Formula; Symmetry; System; Method; Remark; Result; lab value
the reaction CH3* → CH2* + H* on Al-terminated θ-CuAl2(001) precovered with 8.2 CH3 per nm²; -; 1.46 nm² cell; r2SCAN+rVV10//rev-vdW-DF2; "the same calculation in rev-vdW-DF2 missed its lab check on clean surfaces' barriers; the surface itself rearranges; the layer rearranges into a higher form than its reference, and a lower one may exist"; "E_TS − E_IS, with the adsorbed reactant as initial state 1.83 eV; transition-state energy relative to the separately adsorbed products 1.59 eV; change in transition-state energy from the clean surface, with both energies relative to the gas 1.35 eV"; -
Mo(110), with half a layer of O in threefold hollows (2×1); -; C atom (bonded to O and Ru) of intact adsorbed tricarbonyl(2,3-dimethylbutadiene)ruthenium, coverage 0.89 per nm²; r2SCAN+rVV10; at best metastable, as a reacted form is lower; "r(C-O) 1.14 Å; r(C-Ru) 1.86 Å; height above the topmost non-hydrogen atom of the adsorbate-free surface 2.3 Å"; -
the gas-phase dissociative electron attachment e⁻ + Mn(allyl) → Mn + allyl⁻; -; -; PBE0-D3(BJ)//ωB97X-D3(BJ); not checked against measurements; thermochemical threshold at 0 K 0.88 eV; -
CO⁺ + Pd(CO)₃ + 2e⁻ fragmentation channel of gas-phase Pd(CO)₄ under electron impact; -; -; r2SCAN-D4//ωB97X-D3(BJ); not checked against measurements; thermochemical threshold at 0 K 14.43 eV; -
Si2N2O; Cmc21; O on N's site next to a vacancy of Si, charge -2, spin 1/2, about C1 symmetry, nucleus: Si with 3 N at 1.64 to 1.77 Å and 1 O at 1.65 Å, 3.08 Å from the atom with the most spin; PBEsol on HSE06 geometries; the isotropic part lacks core polarization; "Fermi-contact hyperfine coupling a for silicon-29 11.4 MHz; A_dip(²⁹Si) (A∥ = A_iso + 2A_dip) 0.73 MHz"; -
HfO₂/SiO₂/Si(110); -; "Hf atom (bonded to 6 O at 1.94 to 2.20 Å; 2.8 Å from the defect's centre; 3.1 Å into the amorphous HfO2 from the SiO2/HfO2 interface nearest the channel's lower face) at interstitial H (charge +1; 1.0 Å into the amorphous HfO2 from the SiO2/HfO2 interface nearest the channel's lower face) in a stack"; HSE06 ΔSCF; "atoms' shifts narrowly missed their lab check; one small model of the interface; a final state kept from drawing electrons into an empty level; the frozen core made Hf's shifts 21% too large in test molecules"; Hf 4f XPS peak shift toward higher binding energy from the average position inside the amorphous HfO₂ before the defect is introduced 0.59 eV; -
W(110)-supported Pd2 cluster; -; most stable of the structures adsorbed flat; r2SCAN+rVV10; -; "minimum Pd–Pd distance within the cluster 2.87 Å; shortest distance to a surface W atom 2.55 Å; net atomic charge summed over the cluster, Bader method -1.03 e; net spin magnetization of the cluster by Hirshfeld partitioning 0.0 Bohr magnetons; cluster/support interaction energy with the isolated cluster kept at its adsorbed geometry (positive for attraction) 9.07 eV"; -
Cl substituting for Sc at the Σ5 (310)[001] symmetric tilt grain boundary in L12 Al3Sc; -; substituting for Sc 1.1 Å from the boundary plane, one solute atom per 1.06 nm²; r2SCAN meta-GGA; not checked against measurements; segregation energy relative to a substitutional site in bulk Al₃Sc (negative = favorable segregation) -1.96 eV; -
reaction Ta(N(CH3)2)4N* → Ta(N(CH3)2)4* + N* on N-terminated ε-TaN(10-11); -; -; RPBE//rev-vdW-DF2; "the saddle has no imaginary mode on a rigid slab; the barrier may be too low, as DFT didn't follow the whole path"; E_TS − E_IS, with the adsorbed reactant as initial state 1.23 eV; -
c-silicon; -; sulfur substitutional, lowest-energy configuration for each charge state; HSE06 hybrid DFT; -; "(+1/+2) defect level above the top of the valence band 0.52 eV; linear pressure coefficient of ε(+2/+1) − E_VBM -2 meV/GPa; pressure coefficient of the depth of the (+2/+1) charge transition level below the conduction band edge -16 meV/GPa"; Si (Fd-3m): defect level below the conduction band 613.5 meV (for S, double donor, singly ionised centre (+/2+), isolated, ground state 1s(A1))
zircon-type hafnium silicate; -; silicon-on-hafnium antisite defect, charge -1, spin 1/2, about C1 symmetry, nucleus: Hf with 8 O at 2.07 to 2.27 Å, 6.85 Å from the atom with the most spin; r2SCAN on HSE06 geometries; the isotropic part lacks core polarization; "isotropic hyperfine coupling constant of ¹⁷⁷Hf 2.42 MHz; axial part (A∥ − A_iso)/2 of the ¹⁷⁷Hf hyperfine tensor 0.12 MHz"; -
monoclinic gallium oxide; -; hydrogen interstitial defect paired with a vacancy on the gallium sublattice, charge -2, at a 4-fold site of Ga, 4-fold site of Ga and a 4-fold site of Ga, C1 symmetry, local vibrational mode: the highest of 2, mainly a stretch of O-H; PBEsol at r2SCAN's lattice; -; harmonic vibrational wavenumber 3410 cm^-1; -